Within PBEsol, Ga4N3F3 in C2, monoclinic is found to have a ΔEf of -1.18 eV per atom.

Within PBE, Pb2Ni4K in I4/mcm, tetragonal is found to have a ΔEf of 0.14 eV per atom.

ordered Hg0.5Zn0.5 in P-6m2, hexagonal was studied in PBE, where its atomic volume equals 20.9 Å^3/atom.

Ta2NaRbO6 in P4/mmm, tetragonal was studied in SevenNet-l3i5+D3(BJ) (machine-learned potential), where its lowest zone-center optical phonon frequency (negative if imaginary) equals -53.53 1/cm.

An atomically thin sheet of ordered W0.5Mo0.5S2 (-1% in-plane biaxial strain) was studied in HSE06@PBE, where its ionisation energy equals 5.96 eV.

ThAsTe in P4/nmm, tetragonal was studied in r²SCAN, where its ΔEf equals -1.37 eV per atom.

ordered W0.5Mo0.5 in R-3m, rhombohedral (9 GPa) was studied in WC (remark: doubtful: the k-mesh, or the interpolation on it, may be too coarse), where its D(E) averaged from about 0.2 eV below to about 0.2 eV above EF equals 0.770 states/eV per atom and its Fermi-surface average of vF equals 6.900 10⁵ m/s.

LuYO3 in R3c, rhombohedral (under uniaxial strain of +1.5% in the [11-20] direction) was studied in PET-MAD-S 1.6+D3(BJ) (machine-learned potential), where its atomic volume equals 14.0 Å^3/atom.